Calculated properties

## Co2HfSi2 (I4/mmm), +0.75% equibiaxial strain in (100)
HSE results
remark: without LO-TO splitting
highest phonon wavenumber at q = 0 (without LO–TO splitting): 519 1/cm

## η-AuSn4 (Ccce), +1.6% [001] uniaxial strain
MACE-MPA-0 (machine-learned potential) results
remark: without LO-TO splitting
highest phonon wavenumber at q = 0 (without LO–TO splitting): 121 1/cm

## CdSb2PbO6 (R3)
GGA-PBEsol results
remark: without LO-TO splitting
highest phonon wavenumber at q = 0 (without LO–TO splitting): 608 1/cm

## YGaAl2N4 (Pmm2), +3.6% strain along the [010] axis, no transverse cell relaxation
r²SCAN+D3(BJ)-ATM results
remark: without LO-TO splitting
highest phonon wavenumber at q = 0 (without LO–TO splitting): 701 1/cm

## ScSnTe (P4/nmm)
GGA-PBEsol results
remark: without LO-TO splitting
highest phonon wavenumber at q = 0 (without LO–TO splitting): 199 1/cm

## Rb3CrO3F3 (R3), at the lattice parameters of Rb3MoO3F3
r²SCAN results
remark: without LO-TO splitting
highest phonon wavenumber at q = 0 (without LO–TO splitting): 902 1/cm

## MgCeSn (I4/mmm), +3% equibiaxial strain in (100)
GGA-PBEsol results
remark: without LO-TO splitting
highest phonon wavenumber at q = 0 (without LO–TO splitting): 235 1/cm

## Ti3Se4Te2 (P3m1)
r²SCAN+D3(BJ) results
remark: without LO-TO splitting
highest phonon wavenumber at q = 0 (without LO–TO splitting): 316 1/cm